Calculated properties

LAK on r2SCAN geometries run on a-InGaZnO4 obtained at a quenching rate of 3 K ps⁻¹, O atom (bonded to 2 In, 1 Ga and 1 Zn; 2.66 Å from the defect) at interstitial H (charge +1; as a hydroxyl; nearest metals Zn at 2.4 Å, Zn at 2.4 Å, In at 2.6 Å, Zn at 2.7 Å and In at 2.9 Å) (remark: such values missed their lab check; a learned potential made the glass) finished: ¹⁷O quadrupolar coupling constant C_Q = -2.54 MHz